Calculated properties

| Crystal | Case | Theory | Remark | Result |
|---|---|---|---|---|
| an O vacancy near the interface of orthorhombic HfO2(100) on amorphous SiO2 | 0.6 Å into the amorphous SiO2 from interface 1, at a site bonded to 1 Hf + 1 Si, Fermi level at the VBM of orthorhombic HfO2, against O2 molecules | DFT-r2SCAN | one site in one model; the carrier is trapped on other atoms nearby; not converged with the cell's size; not checked against measurements | ΔE$_f$, charge state -2 14.48 eV |
| initially bare amorphous-phase Al$_2$O$_3$ with 5.4 × 10¹⁴ S atoms/cm² incorporated in place of O | reaction O(surface) + H2S(g) → S(surface) + H2O(g), 1.11 nm² surface cell | rev-vdW-DF2//r2SCAN+rVV10 | not checked against measurements; a rebuilt layer, which a real surface needn't reach; one patch of a glass that a learned potential made | average ΔE of reaction over the coverage range from zero to the present coverage 0.53 eV; average reaction energy from 2.7 per nm² to this coverage 0.80 eV |
| isolated Pb adatom on the bare GaN(10-10) surface | - | HSE06+D3(BJ)//r2SCAN+rVV10 | the same calculation in r2SCAN+rVV10 missed its lab check on metal adatoms | adatom adsorption energy E$_{ads}$ (gas-phase atom as zero, negative if bound) -2.744 eV |
| the reaction BH3* → BH2* + H* on Mo(321) precovered with 3.6 N(CH3)2 per nm² | 1.11 nm² cell | r2SCAN+rVV10//rev-vdW-DF2 | the same calculation in rev-vdW-DF2 missed its lab check on clean surfaces' barriers; any barrier to entering the layer is left out | saddle-point energy with respect to the gaseous reactant -2.92 eV |